Computed values

Y9Al3N2 (P-3m1) was studied in vdW-DF3-opt1, where its mean density of states in a window of roughly ±0.4 eV centred on E_F equals 0.681 states/eV per atom.